## K3P [P63/mmc]
GGA-PBEsol results
ΔHf: -0.22 eV/atom

## Ni10PtPdFe4 [P2/m]
r²SCAN results
ΔHf: -0.14 eV/atom

## Tl2PdF6 [Fm-3m]
r2SCAN+SOC results
remark: doubtful: it includes the strain energy of another functional's geometry
ΔHf: -1.75 eV/atom

## MgSnGe2O6 [R3], sheet, 1 layer
rVV10 results
ΔHf: -1.78 eV/atom

## SnSi6C7 [R3]
r²SCAN results
ΔHf: -0.17 eV/atom

## PtOF2 [Pca2_1]
r²SCAN results
remark: doubtful: it includes the strain energy of another functional's geometry
ΔHf: -1.09 eV/atom

## beta-TaBiO4
r²SCAN results
remark: doubtful: it includes the strain energy of another functional's geometry
ΔHf: -2.40 eV/atom

## Au3RbSi [R3m]
r²SCAN results
ΔHf: -0.29 eV/atom

## keatite (SiO2)
LDA results
remark: doubtful: it includes the strain energy of another functional's geometry
ΔHf: -3.13 eV/atom
measured: SiO2 (low-quartz, P3121): formation enthalpy -910.6 kJ/mol, or -3.1461 eV/atom (298 K)

## Hf2PdS6 [P-1]
GGA-PBEsol results
ΔHf: -1.07 eV/atom

## Al3PdMg3Ge2 [P-62m]
r²SCAN results
ΔHf: -0.38 eV/atom

## LiNa5O6 [R32]
MACE-MPA-0+D3(BJ) (machine-learned potential) results
ΔHf: -1.26 eV/atom

## InAg2Au [I4/mmm]
LDA results
remark: doubtful: it includes the strain energy of another functional's geometry
ΔHf: -0.10 eV/atom

## TlAsP2Se6 [P2_1]
MS2 results
remark: doubtful: it includes the strain energy of another functional's geometry
ΔHf: -0.14 eV/atom

## LaH2I [P-3m1]
LDA results
remark: doubtful: it includes the strain energy of another functional's geometry
ΔHf: -1.19 eV/atom

## Mo3TaSe4S2Te2 [Cm]
HSE06+D3(BJ) results
remark: doubtful: it includes the strain energy of another functional's geometry
ΔHf: -0.72 eV/atom